DFT results

Compound, Symmetry, Case, Theory, Remark, Defect formation energy [eV]
Ti2Al, P-62m, "neutral Ti-on-Al antisite, 36-atom cell, Al-rich", DFT-PBEsol, -, 0.93
tetragonal SnPt4La2Si3, "P-4m2, no. 115", "neutral platinum antisite on the lanthanum site, 30-atom cell, from the pure elements", DFT-HSE06, doubtful: it includes the strain energy of another functional's geometry, 4.41